Calculated properties

Task: estimate the hybrid DFT (HSE06) result for SnZn2GeP4 (space group #82).
Answer: calculated band-gap energy 1.91 eV

Q: What does vdW-DF2 give for ZrS2 (space group #166) (-1.5% (0001) biaxial strain)?
A: The total energy per atom referenced to zero strain is 5.195 meV atom⁻¹ and the mean in-plane stress (negative in compression) is -2.246 GPa.

Q: What does rVV10 give for Sr4Te2BrCl3 (space group #8)?
A: The average volume per atom is 33.0 Å³ per atom.

Q: What does hybrid DFT (HSE06) give for In5PSb4 (space group #44)?
A: The calculated direct band gap is 0.244 eV.

Task: estimate the PET-OMAD-S (machine-learned potential) result for IrSnTe4 (space group C2/m) (+3% uniaxial strain along [001]) (remark: without LO-TO splitting).
Answer: highest-frequency Γ mode without LO–TO splitting 163 1/cm

Task: estimate the DFT (PBEsol) result for CdSn2Pb3Te6 (space group #12).
Answer: bulk modulus K 47 GPa

Task: estimate the DFT (PBEsol) result for NiNa2O2 (space group #166).
Answer: minimum optical phonon frequency ω_min at the Γ point (imaginary modes negative) 117.3 1/cm

Task: estimate the hybrid DFT (HSE06) result for Pt3S (space group #63) (remark: without LO-TO splitting).
Answer: highest-frequency Γ mode without LO–TO splitting 397 1/cm

Q: What does HISS give for GeS2 (space group #152)?
A: The calculated direct band gap is 3.683 eV.

Q: What does DFT (r2SCAN) give for Ga2IrSc (space group #63) (at 4.5 GPa)?
A: The average volume per atom is 16.2 Å³ per atom.

Task: estimate the DFT (PBEsol) result for Al4NiLaGe2 (space group #166) (-2% (0001) biaxial strain).
Answer: density of states within about 0.2 eV of the Fermi energy 0.228 states/eV per atom, total energy per atom referenced to zero strain 9.131 meV atom⁻¹ and mean in-plane stress (negative in compression) -4.011 GPa

Q: What does HSE12 give for NdLaBa2N2 (space group #99) (remark: doubtful: it includes the strain energy of another functional's geometry)?
A: The mixing energy relative to BaLaN and BaNdN in the P4/nmm structure is -12.67 meV atom⁻¹.

Task: estimate the TM result for Mn2MgSe2Te (space group #44) (remark: not the ground state).
Answer: conduction-band effective mass 2.06 mₑ

Q: What does PET-MAD-S 1.6 (machine-learned potential) give for CdBa2Se2F2 (space group #115)?
A: The average volume per atom is 25.1 Å³ per atom.

Task: estimate the HSE12 result for Pb2GeSi9 (space group #156).
Answer: density of states within about 0.4 eV of the Fermi energy 0.101 states/eV per atom

Task: estimate the DFT (r2SCAN) result for Sr2Ca4Te5Se (space group C2/m) (remark: doubtful).
Answer: conduction-band effective mass 0.37 mₑ